amorphous In-Zn-O with In:Zn = 1:5, O vacancy holding one H (charge 0; as H on metal; the missing O was bonded to 1 In and 3 Zn; nearest metals Zn at 1.9 Å, Zn at 2.2 Å, Zn at 2.2 Å, In at 2.7 Å and Zn at 3.1 Å) / r²SCAN (remark: not checked against measurements; a learned potential made the glass; it may ionize in a larger cell; this form is never the stable one in HSE06) / In, Ga and H hyperfine-induced ESR width (SD of the full spectrum about its centre) 241.1 mT / standard deviation of the complete electron paramagnetic resonance line shape from hyperfine coupling to all indium, gallium and hydrogen nuclei but the single largest contributor 15.2 mT / spin participation ratio (as a fraction of a cell of about 150 atoms) 0.073
monoclinic HfO2 [P21/c], Se on O's site, threefold O site, neutral, Se relaxed off the site, averaged over directions / HSE06 (partly with r²SCAN force constants) + T-matrix and Boltzmann transport (remark: the same calculation in r2SCAN missed its lab check; the host's anharmonic force constants fit less well than usual) / κ<sub>lat</sub>(300 K) at a defect concentration of 1×10¹⁷ cm⁻³ 13.1 W m⁻¹ K⁻¹ / κ<sub>lat</sub>(300 K) at a defect concentration of 1×10¹⁸ cm⁻³ 13.0 W m⁻¹ K⁻¹ / κ<sub>lat</sub>(300 K) at a defect concentration of 1×10¹⁹ cm⁻³ 12.7 W m⁻¹ K⁻¹ / κ<sub>ph</sub> (T = 300 K, N<sub>def</sub> = 1 × 10²⁰ cm⁻³) 10.4 W m⁻¹ K⁻¹ / κ<sub>ph</sub> (T = 300 K, n<sub>def</sub> = 1 × 10²¹ cm⁻³) 5.50 W m⁻¹ K⁻¹
gas-phase dissociative ionization e⁻ + NbPhCl4 → NbCl4 + Ph⁺ + 2 e⁻ / PBE0-D3(BJ)//ωB97X-D3(BJ) (remark: not checked against measurements) / thermodynamic threshold (T = 0 K) 10.32 eV
Si–Si bond scission in Si(OH)<sub>3</sub>-Si(OH)<sub>3</sub> (Si cluster model) by aqueous OH⁻, 3 added explicit waters, c(etchant) = 1 mol/L, along the associative path / ωB97M-V/SMD//B3LYP-D4 (remark: this method missed its lab check) / product complex (PC) electronic energy relative to infinitely separated reactants -252.1 kJ mol⁻¹
Ir(100) slab, initially bare, with Br surface coverage of 3.4 atoms per square nanometre, 1.18 nm² supercell / RPBE//r²SCAN+rVV10 (remark: r2SCAN+rVV10 missed its lab check on level shifts) / φ 4.79 eV / change in work function from the unmodified surface -0.62 eV
gaseous Mo(OH)4Cl / ωB97M-V//ωB97X-D3(BJ) / GS spin multiplicity 2
otherwise clean Si(001)-2×1, strained by +1.5% in its plane, reaction SiH2Cl* → SiHCl* + H* (decomposition of an adsorbed fragment; the group's H moves to a surface Si atom that is two bonds from its site) at the two atoms of one dimer (Si-SiH2Cl and Si-Cl), 2.44 nm² cell / r²SCAN+rVV10 (remark: this method missed its lab check on barriers; a bare dimer is flat rather than buckled in some state; a ligand bridges two atoms, which the equation doesn't show; a spin crossing wasn't calculated; a state may be no true minimum; its electronic state is in doubt; on this stretched face a flat dimer may be lower; the reference surface relaxed to a lower form) / reverse barrier 0.75 eV
La-doped HfO<sub>2</sub>/SiO<sub>2</sub> dielectric stack on the (001) surface of silicon, Si atom (bonded to 1 F at 1.59 Å, 1 O at 1.64 Å and 2 Si at 2.36 Å; bonded to the added F; 0.5 Å into the Si from the Si/SiO2 interface at the channel's lower face) at a Si dangling bond (backed by two Si and one O) with added F (charge 0; 0.2 Å into the amorphous SiO2 from the Si/SiO2 interface at the channel's lower face) in a stack / HSE06 ΔSCF (remark: atoms' shifts narrowly missed their lab check; one small model of the interface; the frozen core made Si's shifts 12% too large in test molecules) / binding-energy shift of the Si 2p photoemission line from its mean position in the defect-free Si interior 1.99 eV
Ga<sub>2</sub>O<sub>3</sub> (amorphous), one Ne atom, at one cell's bottleneck, in a ring of 5 Ga and 5 O atoms, centred 1.52 Å from the nearest atom of the undisturbed glass, closest contact Ne to O 2.22 Å, at the transition state / r²SCAN+rVV10 (remark: a learned potential made the glass; bonds of the glass change) / maximum guest harmonic frequency in the frozen-host approximation 390 cm⁻¹ / 2nd largest harmonic wavenumber of the guest species with the host immobilized 320 cm⁻¹
F_N near the Al<sub>2</sub>O<sub>3</sub>/GaN(0001) interface, Ga-face GaN(0001)/Al<sub>2</sub>O<sub>3</sub>, interface no. 1, 6.2 Å on the GaN side / r²SCAN (remark: one site in one model; a metastable level in HSE06; the same calculation in HSE06 missed its lab check) / (+2/+1) charge transition level above the VBM of GaN 2.24 eV / (+1/0) charge transition level above the VBM of GaN 1.83 eV
hydroxylated α-cristobalite SiO<sub>2</sub>(101) (single silanols, 4.9 OH/nm²), C atom (in C4H12NO3Si; bonded to 3 H and Si) of the adsorbed product of the step O-SiMe2(NMe2)* + O3 → O-SiMe(NMe2)(OOOMe)* (earlier: SiMe2(NMe2)2 binds at O-H and loses NMe2 as HNMe2), adsorbed at an areal density of 0.61/nm² / PBEsol ΔSCF on r²SCAN+rVV10 geometries (remark: not checked against measurements; the product may have lower forms) / C 1s photoemission peak shift on the binding-energy scale, taking C coordinated to 3 H and one Si in vapor-phase SiMe2(NMe2)2 as zero 0.20 eV
thermal ALD of Mo on Mo(111) from MoH2Cp2, then O3, then H2, doses: 10 Pa for 2 s then 100 Pa for 10 s then 100 Pa for 10 s, with 5 s purges / a mean-field microkinetic model on RPBE//rev-vdW-DF2 (worse than guessing on published processes) (remark: this model missed its lab check; the precursor already loosens a ligand as it lands; the model has no sink for the precursor's carbon, so any that stays limits growth; no sign that the precursor is stable; saturation is unsure, as dense layers rebuild the surface; near this end, the outcome rests on a by-product's vapour pressure, which is very unsure; near this end, the cycles swing, perhaps falsely, and their mean is taken; near this end, etching may be this functional's error) / maximum ALD window temperature in a 50–400 °C scan 325 °C